First-principles data

Crystal; Case; Theory; Remark; Result
Si (Fd-3m) with Sb on 1.85% of the Si sites (9.2×10²⁰ cm⁻³); periodic array of neutral dopants, at the undoped r2SCAN lattice, no spin-orbit coupling; r2SCAN; not checked against measurements; rms electron–impurity matrix element times supercell volume at momentum transfer 1.09 Å⁻¹, 0.14 eV from the band edge 23 eV Å³
3C-SiC (F-43m) with P on 3.7% of the Si sites (1.8×10²¹ cm⁻³); periodic array of neutral dopants, at the undoped r2SCAN lattice, no spin-orbit coupling; LAK on r2SCAN geometries; not checked against measurements; rms electron–impurity matrix element times supercell volume at momentum transfer 0.96 Å⁻¹, 0.89 eV from the band edge 23 eV Å³
Bi-substituted 3C-SiC (F-43m) at a doping level of 1.8×10²¹ atoms/cm³ (3.7% of Si lattice positions); neutral dopants in a periodic supercell, undoped r2SCAN lattice parameters, without SOC; HSE06 on r2SCAN geometries; not checked against measurements; rms electron–impurity matrix element times supercell volume at momentum transfer 0.96 Å⁻¹, 0.89 eV from the band edge 2 eV Å³
InAs (space group F-43m) doped with Sn to 1.1×10²¹ cm⁻³ (6.25% substitution of In); periodic impurity array (q = 0), undoped r2SCAN+rVV10 latt. params., w/o SOC; TASK on r2SCAN geometries; not checked against measurements; rms electron–impurity matrix element times supercell volume at momentum transfer 1.03 Å⁻¹, 1.19 eV from the band edge 100 eV Å³
Si3Ge (P-4m2) with Bi on 6.25% of the Ge sites (7.5×10²⁰ cm⁻³); ordered alloy, periodic array of neutral dopants, at the undoped r2SCAN lattice, no spin-orbit coupling; TASK on r2SCAN geometries; not checked against measurements; rms electron–impurity matrix element times supercell volume at momentum transfer 0.57 Å⁻¹, 0.21 eV from the band edge 71 eV Å³
ZnO (space group P63mc) doped with 2.6×10²¹ cm⁻³ S (6.25% of the O sublattice); neutral dopants in a periodic supercell, undoped r2SCAN lattice parameters, without SOC; LAK on r2SCAN geometries; not checked against measurements; rms electron–impurity matrix element times supercell volume at momentum transfer 0.60 Å⁻¹, 1.05 eV from the band edge 42 eV Å³
Bi-substituted GaAs (F-43m, 3.12% Bi occupancy on the As site, 6.9×10²⁰ cm⁻³); neutral dopants in a periodic supercell, undoped r2SCAN lattice parameters, without SOC; r2SCAN; not checked against measurements; rms electron–impurity matrix element times supercell volume at momentum transfer 0.96 Å⁻¹, 0.42 eV from the band edge 47 eV Å³
4H-SiC (P63mc) with P on 2.78% of the C sites (1.3×10²¹ cm⁻³); periodic array of neutral dopants, site beside 4 Si (hexagonal), at the undoped r2SCAN lattice, site symmetry 3m, no spin-orbit coupling; TASK on r2SCAN geometries; "not checked against measurements; another form is close in energy, and other methods may prefer it"; rms electron–impurity matrix element times supercell volume at momentum transfer 0.79 Å⁻¹, 0.40 eV from the band edge 50 eV Å³
InGaZnO4 (R3m) with La on 25% of the Zn sites (3.1×10²¹ cm⁻³); crystal with Ga and Zn in separate layers, periodic array of neutral dopants, at the undoped r2SCAN lattice, no spin-orbit coupling; HSE06 on r2SCAN geometries; not checked against measurements; rms electron–impurity matrix element times supercell volume at momentum transfer 1.12 Å⁻¹, 2.69 eV from the band edge 52 eV Å³
In2O3 (Ia-3) with Ta on 3.12% of the In sites (9.5×10²⁰ cm⁻³); periodic array of neutral dopants, site beside 6 O, at the undoped r2SCAN lattice, site symmetry 2, no spin-orbit coupling; HSE06 on r2SCAN geometries; "not checked against measurements; another form is close in energy, and other methods may prefer it"; rms electron–impurity matrix element times supercell volume at momentum transfer 0.62 Å⁻¹, 1.21 eV from the band edge 29 eV Å³
InGaZnO4:H (R3m, 2.78% substitution on the O site, [H] = 1.4×10²¹ cm⁻³); crystal with Ga and Zn in separate layers, periodic array of neutral dopants, site beside 1 Ga and 3 Zn, at the undoped r2SCAN lattice, site symmetry m, no spin-orbit coupling; HSE06 on r2SCAN geometries; not checked against measurements; rms electron–impurity matrix element times supercell volume at momentum transfer 0.73 Å⁻¹, 1.51 eV from the band edge 120 eV Å³
InGaZnO4 (R3m) with Ce on 25% of the In sites (3.1×10²¹ cm⁻³); crystal with Ga and Zn in separate layers, periodic array of neutral dopants, at the undoped r2SCAN lattice, no spin-orbit coupling; LAK on r2SCAN geometries; "not checked against measurements; dopant states pin the Fermi level, so the carrier count is an estimate"; rms electron–impurity matrix element times supercell volume at momentum transfer 1.12 Å⁻¹, 2.69 eV from the band edge 16 eV Å³
P-substituted SiGe (F-43m, 3.12% P occupancy on the Si site, 7.3×10²⁰ cm⁻³); ordered-alloy model without spin-orbit coupling, periodic arrangement of neutral dopant atoms, undoped bulk r2SCAN cell dimensions; LAK on r2SCAN geometries; not checked against measurements; rms electron–impurity matrix element times supercell volume at momentum transfer 0.57 Å⁻¹, 0.04 eV from the band edge 10 eV Å³
ZnO (P63mc) with Ca on 6.25% of the Zn sites (2.6×10²¹ cm⁻³); periodic array of neutral dopants, at the undoped r2SCAN lattice, no spin-orbit coupling; TASK on r2SCAN geometries; not checked against measurements; rms electron–impurity matrix element times supercell volume at momentum transfer 0.60 Å⁻¹, 1.05 eV from the band edge 50 eV Å³
InGaZnO4:Sn (R3m, 11.1% substitution on the In site, [Sn] = 1.4×10²¹ cm⁻³); Ga/Zn layer-ordered crystal, periodic neutral dopants, pristine r2SCAN cell, no SOC; LAK on r2SCAN geometries; not checked against measurements; rms electron–impurity matrix element times supercell volume at momentum transfer 0.73 Å⁻¹, 1.51 eV from the band edge 26 eV Å³
hexagonal SiC (4H, P6₃mc) with 1.0×10²¹ Ge atoms/cm³ occupying 2.08% of the Si positions; ordered array of neutral impurities on hexagonal (h) sites, 4 nearest-neighbor C, pure host's r2SCAN lattice, local symmetry 3m, spin-orbit coupling neglected; TASK on r2SCAN geometries; "not checked against measurements; another form is close in energy, and other methods may prefer it"; rms electron–impurity matrix element times supercell volume at momentum transfer 1.18 Å⁻¹, 0.00 eV from the band edge 10 eV Å³